## Sr₂TiCrO₆ [Fm3̄m, no. 225], neutral vacant titanium site (Va_Ti), 40-atom cell
DFT-r2SCAN results
density of states within about 0.4 eV of the Fermi level: 0.138 states/eV per atom
spin polarisation near the Fermi level: 99.61 %
net spin moment of the cell: 4.001 μB
largest spin moment on one atom: 1.779 μB

## MgSc2B6, (10-10) film, about 14 Å thick ({11-20} on the underlying hexagonal axes), with Y for the outermost Sc
DFT-HSE06 results
remark: doubtful
work function: 2.9 eV

## CaLa₂Zn₃ [P4/mmm, no. 123], substitutional lithium impurity at the zinc site (Li_Zn) (next to 4 Ca and 4 La), 1 in 12
DFT-PBEsol results
substitution energy: 0.5 eV

## VMo₃Ga₂C₂ [P3m1, no. 156]
PET-MAD-S 1.6 (machine-learned potential) results
lowest optical phonon at the zone centre (negative if imaginary): 73.56 cm⁻¹

## Ti₄NiGe₃ [I4/mcm, no. 140]
HISS results
computed band gap: 0.0 eV

## Sn₃Ge₄Si₅ [Pm, no. 6], neutral germanium-on-silicon antisite defect (Ge_Si) (site 3 of 5), 24-atom cell
DFT-PBEsol results
density of states within about 0.4 eV of the Fermi level: 0.070 states/eV per atom

## Na₂AgCl₃ [I4/mmm, no. 139], (001) face, 8.3 Å film
LAK results
ionization energy: 5.3 eV

## Bi3InTe6 [Cm], Sb substituting for Bi (site 3 of 3), 1 in 9
HSE06+D3(BJ) results
computed widest gap near the Fermi level: 0.458 eV
computed gap between filled and empty levels: 0.458 eV

## MgPb₄S₄Se [C2/m, no. 12]
DFT-PBEsol results
formation energy: -0.7 eV per atom

## MgZr2In [P4/mmm], Pb substituting for Mg, 1 in 8
SOGGA results
remark: doubtful: it includes the strain energy of another functional's geometry
substitution energy: -0.4 eV

## ZrPdAg [I4mm, no. 107], (110) face, 7.4 Å film
DFT-r2SCAN results
surface energy: 1.5 J/m²

## PbReF₆ [R3̄, no. 148], neutral fluorine self-interstitial (Fᵢ), 32-atom cell
DFT-r2SCAN results
computed widest gap near the Fermi level: 2.063 eV
computed gap between filled and empty levels: 0.000 eV

## NbSe2 [P63/mmc]
r²SCAN+D3(BJ) results
lattice constant a: 3.470 Å
lattice constant c: 24.97 Å
experiment: a = 3.44, c = 25.24 Å (4H, phase reported at Nb excess x 0.05-0.17)

## VMnFeCo [F-43m], (110) surface, 4.0 Å film
AM05 results
remark: doubtful
computed band gap: 0.0 eV

## Gd₂Ni₁₂As₇ [P6̄, no. 174], substitutional scandium impurity at the gadolinium site (Sc_Gd) (18-fold site), 1 in 4
DFT-r2SCAN results
density of states within about 0.4 eV of the Fermi level: 0.567 states/eV per atom
spin polarisation near the Fermi level: -3.04 %
net spin moment of the cell: 21.57 μB
largest spin moment on one atom: 7.093 μB

## Mg4IrRh3 [R-3m], Al substituting for Mg (next to 3 Ir and 5 Rh), 1 in 16
mBEEF results
remark: doubtful: it includes the strain energy of another functional's geometry
substitution energy: -1.9 eV